First-principles data

Within r2SCAN, orthorhombic Ca2Cu2AsBi in #38 is found to have an electronic density of states near the Fermi level (within about 0.4 eV) of 0.219 states/eV per atom and a highest Gamma-point phonon wavenumber of the calculated cell of 225.2 cm⁻¹.

monoclinic VSn3S5Se3 in #6 was studied in r2SCAN+rVV10, where its electronic density of states near the Fermi level (within about 0.4 eV) equals 0.201 states/eV per atom, its spin polarization P close to the Fermi level equals 72.78 % and its maximum atom-resolved spin moment equals 1.219 Bohr magnetons.

Within PBEsol, orthorhombic LaMn2Ge2N in #65 (+2% biaxial strain in the (001) plane) is found to have an electronic density of states near the Fermi level (within about 0.4 eV) of 0.663 states/eV per atom, a highest Gamma-point phonon wavenumber of the calculated cell of 484.8 cm⁻¹, a maximum atom-resolved spin moment of 2.215 Bohr magnetons, an elastic strain energy of 9.585 meV per atom and an average in-plane normal stress (+ tensile, − compressive) of 5.065 GPa.

Within optB86b-vdW, monoclinic NbTe2 in #12 is found to have an electronic density of states near the Fermi level (within about 0.4 eV) of 0.427 states/eV per atom.

Within BLYP, triclinic V10NiPt in #2 is found to have an electronic density of states near the Fermi level (within about 0.4 eV) of 1.046 states/eV per atom.

monoclinic RhCu2Ag2 in #12 was studied in HSE06, where its electronic density of states near the Fermi level (within about 0.4 eV) equals 0.299 states/eV per atom, its isotropic shear modulus μ (Hill approximation) equals 32.78 GPa, its VRH Young's modulus equals 90.46 GPa, its highest Gamma-point phonon wavenumber of the calculated cell equals 196.5 cm⁻¹, its formation energy referenced to the I4/m phases of RhCu4 and RhAg4 equals 59.19 meV per atom and its Poisson's ratio (Hill) equals 0.380.

Si3O4 in Pbam was studied in r2SCAN, where its electronic density of states near the Fermi level (within about 0.4 eV) equals 0.076 states/eV per atom.

Within PBEsol, orthorhombic NaLi2S9 in #44 is found to have an electronic density of states near the Fermi level (within about 0.4 eV) of 0.223 states/eV per atom, an isotropic shear modulus μ (Hill approximation) of 12.53 GPa, a VRH Young's modulus of 32.02 GPa, a Poisson's ratio (Hill) of 0.278, a longitudinal wave speed cL in a polycrystal of 4.229 km/s and a transverse sound velocity vt of the polycrystalline aggregate of 2.345 km/s.

Within MS-B86bl, tetragonal Ag4CuAu3Bi4 in #121 (on the lattice of Ag4CuAu3Sb4) is found to have an electronic density of states near the Fermi level (within about 0.4 eV) of 0.293 states/eV per atom.

Within r2SCAN+SOC, cubic HfCu3Se4 in #215 is found to have an electronic density of states near the Fermi level (within about 0.4 eV) of 0.691 states/eV per atom.

Within r2SCAN, Mn3PtAs in P-4m2 is found to have an electronic density of states near the Fermi level (within about 0.4 eV) of 0.407 states/eV per atom, a highest Gamma-point phonon wavenumber of the calculated cell of 291.9 cm⁻¹ and a maximum atom-resolved spin moment of 4.191 Bohr magnetons.

Within optB88-vdW, monoclinic CoPt2Ni in #12 is found to have an electronic density of states near the Fermi level (within about 0.4 eV) of 1.393 states/eV per atom, a spin polarization P close to the Fermi level of -57.15 % and a maximum atom-resolved spin moment of 1.866 Bohr magnetons.

trigonal Si3C in #156 (at 6 GPa) was studied in LDA, where its electronic density of states near the Fermi level (within about 0.4 eV) equals 0.210 states/eV per atom.

monoclinic Ti2SnPtSe8 in #10 was studied in optB86b-vdW, where its electronic density of states near the Fermi level (within about 0.4 eV) equals 0.384 states/eV per atom.

Within r2SCAN, monoclinic Ba2Sr3Pd in #12 is found to have an electronic density of states near the Fermi level (within about 0.4 eV) of 0.974 states/eV per atom.

tetragonal LaNiN2 in #123 was studied in PBEsol, where its electronic density of states near the Fermi level (within about 0.4 eV) equals 0.880 states/eV per atom and its highest Gamma-point phonon wavenumber of the calculated cell equals 696.7 cm⁻¹.